{"compound": "ordered MgSn₀.₅Si₀.₅N₂", "space_group": "#82", "method": "PBEsol", "elastic constant C13 [GPa]": 131.2, "elastic constant C33 [GPa]": 185.5, "elastic constant C44 [GPa]": 124.3, "Poisson's ratio (Hill average)": 0.284, "longitudinal speed of sound in a polycrystal [km/s]": 7.712, "transverse speed of sound in a polycrystal [km/s]": 4.233}
{"compound": "ordered InAs₀.₇₅Sb₀.₂₅(112̄0) surface", "space_group": "#156", "system": "11.1 Å thick", "method": "PBE", "ionization energy [eV]": 4.82}
{"compound": "CoCu(112̄0) surface", "space_group": "#187", "system": "6.2 Å thick", "method": "EAM (force field)", "surface energy [J/m2]": 1.97}
{"compound": "ordered Mg₀.₅Cd₀.₅S₀.₅Se₀.₅", "space_group": "#156", "system": "neutral magnesium antisite on the cadmium site, 36-atom supercell, referenced to the pure elements", "method": "PET-OMat-S (machine-learned potential)", "defect formation energy [eV]": -1.39}
{"compound": "Fe(111) surface", "space_group": "#225", "system": "7.9 Å thick", "method": "LDA", "remark": "doubtful", "surface energy [J/m2]": 3.52, "lab value": "Fe (δ, Im-3m): mean surface energy 1.91 J/m² (at melting point, in argon, zero creep)"}
{"compound": "MgGaAlO₄", "space_group": "#74", "system": "magnesium-site sodium, 1/4 substitution", "method": "PBEsol", "net spin moment of the cell [μB]": 1, "largest spin moment on one atom [μB]": 0.136}
{"compound": "PbSb₂Te₄", "space_group": "#166", "system": "freestanding sheet, 1L", "method": "rev-vdW-DF2", "ionization energy [eV]": 5.29}
{"compound": "CsKAgBiI₅Br", "space_group": "#44", "method": "PBEsol", "energy of formation [eV/atom]": -1.02}